In4GaP2Sb3 (R3m) by HSE -> atomic volume 29.9 Å3/atom
GdGa₃O₆ (R3) by LDA+U -> total magnetic moment per atom 0.70 μB/atom
Bi2Te2Se (P21/m) by DFT-LDA -> atomic volume 31.9 Å3/atom
K₂NaVO₈ (I4̄2m) by HSE (remark: doubtful: it includes the strain energy of another functional's geometry) -> ΔE_mix vs. I4̄2m K₃VO₈ and I4̄2m Na₃VO₈ 29.28 meV atom⁻¹